IrCaO3 in R-3, rhombohedral, (0001) surface, 19.4 Å slab by DFT (r2SCAN) => surface energy σ 0.74 J/m^2